DFT results

formula; space group; functional; remark; result; measured
HfMn6Ga2Sn4; P6/mmm; DFT (r2SCAN); -; "maximum on-site magnetic moment 3.61 μ_B; volume magnetization μ0M 1.03 T; magnitude of the spin polarization at the Fermi level 42 %; E(lowest non-FM order) − E(FM) 20 meV per magnetic atom"; -
Fe6Al2C; P4/mmm; DFT (r2SCAN); the magnetic order is undecided; "maximum on-site magnetic moment 2.70 μ_B; volume magnetization μ0M 0.62 T; magnitude of the spin polarization at the Fermi level 14 %; E(lowest non-FM order) − E(FM) -36 meV per magnetic atom"; -
BaVO3; Pm-3m; DFT (r2SCAN); -; "maximum on-site magnetic moment 0.87 μ_B; volume magnetization μ0M 0.19 T; magnitude of the spin polarization at the Fermi level 100 %; E(lowest non-FM order) − E(FM) 13 meV per magnetic atom"; -
Ba2Ni2Zn; R-3m; r2SCAN+rVV10; the magnetic order is undecided; "maximum on-site magnetic moment 0.09 μ_B; volume magnetization μ0M 0.08 T; magnitude of the spin polarization at the Fermi level 5 %"; -
ZrFeCo; Imma; DFT (r2SCAN); -; "maximum on-site magnetic moment 2.56 μ_B; volume magnetization μ0M 0.75 T; magnitude of the spin polarization at the Fermi level 14 %; E(lowest non-FM order) − E(FM) 35 meV per magnetic atom"; -
Li2FeScSi4O12; C2; r2SCAN+U; -; "maximum on-site magnetic moment 3.99 μ_B; volume magnetization μ0M 0.00 T; E(lowest non-FM order) − E(FM) -4 meV per magnetic atom"; -
CaCu5-type GdFe5; -; DFT (r2SCAN); -; "maximum on-site magnetic moment 7.41 μ_B; volume magnetization μ0M 0.65 T; magnitude of the spin polarization at the Fermi level 62 %; E(lowest non-FM order) − E(FM) -92 meV per magnetic atom"; saturation magnetisation 0.45 T (hexagonal, 293 K)
Sc3C; R-3m; DFT (r2SCAN); -; "maximum on-site magnetic moment 0.67 μ_B; volume magnetization μ0M 0.00 T; magnitude of the spin polarization at the Fermi level 0.00 %; E(lowest non-FM order) − E(FM) -30 meV per magnetic atom"; -
Pu2Sn; P63/mmc; DFT (r2SCAN); -; "maximum on-site magnetic moment 5.58 μ_B; volume magnetization μ0M 1.68 T; magnitude of the spin polarization at the Fermi level 99 %; E(lowest non-FM order) − E(FM) 62 meV per magnetic atom"; -
ScFeAl; Amm2; DFT (r2SCAN); -; "maximum on-site magnetic moment 2.53 μ_B; volume magnetization μ0M 0.41 T; magnitude of the spin polarization at the Fermi level 16 %; E(lowest non-FM order) − E(FM) 4 meV per magnetic atom"; -
Sm2V2O7; Fd-3m; r2SCAN+U; 4f moments left out; "maximum on-site magnetic moment 0.86 μ_B; volume magnetization μ0M 0.18 T; E(lowest non-FM order) − E(FM) 6 meV per magnetic atom"; -
Ni3CuN; Pm-3m; DFT (r2SCAN); -; "maximum on-site magnetic moment 0.31 μ_B; volume magnetization μ0M 0.23 T; magnitude of the spin polarization at the Fermi level 43 %; E(lowest non-FM order) − E(FM) 9 meV per magnetic atom"; -
KCoO2; P4/nmm; DFT (r2SCAN); the magnetic order is undecided; "maximum on-site magnetic moment 2.59 μ_B; volume magnetization μ0M 0.00 T"; -
ScFe3Si2; Pmmn; DFT (r2SCAN); -; "maximum on-site magnetic moment 2.77 μ_B; volume magnetization μ0M 0.75 T; magnitude of the spin polarization at the Fermi level 4 %"; -
Ru2CrSn; Fm-3m; DFT (r2SCAN); -; "maximum on-site magnetic moment 2.56 μ_B; volume magnetization μ0M 0.00 T; magnitude of the spin polarization at the Fermi level 0.00 %; E(lowest non-FM order) − E(FM) -64 meV per magnetic atom"; -
NdNiRu; Imma; DFT (r2SCAN); "4f moments left out; the magnetic order is undecided"; "maximum on-site magnetic moment 0.17 μ_B; volume magnetization μ0M 0.04 T; magnitude of the spin polarization at the Fermi level 11 %; E(lowest non-FM order) − E(FM) 2 meV per magnetic atom"; -